DFT results

We ran DFT (PBE) on SmCo8NiGa2 [I41/amd, No. 141] and found that its length of lattice vector a is 9.823 Å and its unit-cell parameter c is 6.452 Å.
When La2ScAlO6 [R-3, No. 148] ((0001) in-plane biaxial strain of +0.8%) is calculated with DFT (PBE), the V/N is 12.5 Å^3/atom.